DFT results

r2SCAN meta-GGA run on (001) Pd₃Te₂ surface in Cmcm, top layer half a layer of Te, then Pd finished: surface formation energy = 0.72 J m⁻²
r2SCAN with HSE06 band edges run on SrO₃ in Aea2, nitrogen-for-oxygen substitution (NO), site 4a: 0 0 0.47 finished: ZPL energy for hole capture by the -1 charge state = 3.06 eV, reorganization energy for hole capture by the q = -1 defect = 1.34 eV, average phonon energy ⟨ħω⟩ for hole trapping at a defect of charge -1 = 77 meV, lower limit on the Huang–Rhys factor for hole capture by a center of charge -1 = 17.5, classical barrier for nonradiative hole capture in charge state -1 = 0.55 eV, vertical emission energy for radiative hole capture by the -1 state = 1.71 eV
r2SCAN meta-GGA run on Ba2Sr3InAl5 in P-6m2, (0001) surface, ending in SrIn over Ba finished: work function Φ = 2.94 eV
r2SCAN meta-GGA run on ScAlCO in R-3m, (10-11) surface, ending in half a plane of Sc over O, from the bulk band edges finished: electron affinity χ = 2.21 eV